Computed values

## tetragonal ordered Zr₀.₅Hf₀.₅O₂ (P-4m2)
HSE06@PBE results
calculated lowest direct bandgap: 6.405 eV